Computed values

Crystal & Space group & Case & Method & Remark & Result \\
\hline
Ca3ZnAl3Sn2 & P31m & neutral Zn interstitial, 27-atom cell & r2SCAN & - & DOS within ~0.4 eV of E$_F$ 0.320 states/eV per atom \\
In1 Se3 Y1 & P3m1, #156 & two-dimensional (2D) nanosheet, 1 layer thick & r²SCAN+D3(BJ) & doubtful & conduction band minimum below the vacuum level 6.32 eV \\
CrNiN2 & I-42d & - & HSE06 & doubtful & maximum site-projected spin moment 1.998 μB \\
As1 La1 N1 Ru1 & P4/nmm, #129 & neutral interstitial La, supercell of 32 atoms & r2SCAN & - & max. displacement of host atoms 0.537 Å \\